r2SCAN meta-GGA gives wurtzite AlN with La on 33.3% of the cation sites ((0001) film at +2% biaxial strain, one quasi-random Al32La16N48 cell) (remark: the same calculation in r2SCAN+rVV10 missed its lab check) a thickness-extensional coupling factor squared, k_t² of 4.0 %.
r2SCAN ΔSCF on r2SCAN+rVV10 geometries predicts that a surface N atom (bonded to 3 Al, and to Hf of the adsorbate; level with the adsorbate-free surface's top heavy atom; one of 2 alike) beside intact adsorbed HfCl4 on clean (10-10) surface of AlN (surface coverage 1.08 nm⁻²) (remark: its lab check passed, but had no case like this) has a N 1s binding energy (referenced to the vacuum level of the adsorbate-free surface, calibrated to one measured line) of 401.41 eV, a N 1s binding energy shift relative to the substrate peak of 0.30 eV, an initial-state contribution to the N 1s core-level shift relative to the substrate peak of 0.42 eV and a N 1s XPS shift due to final-state effects, measured from the substrate's own peak of -0.12 eV.
PBEsol + dilute-defect thermodynamics gives YAl2 (Fd-3m, #227) (0.2 at.% Al-rich) (remark: the same calculation in r2SCAN missed its lab check on diffusion in compounds; a lower path may exist) an effective activation energy for diffusion via the Y interstitial at 300 °C (formation + migration) of 7.10 eV.
DFT (PBEsol) gives the band of the torsion of OH bonded to Sn (3 modes per cell) on hydroxylated rutile SnO2(110), with 4.7 terminal OH and 4.7 bridging OH per nm² (computational cell 1.3 nm² in area) (remark: not checked against measurements; rough, from few k-points) an in-plane IR intensity per cell (x + y) of 500 km/mol.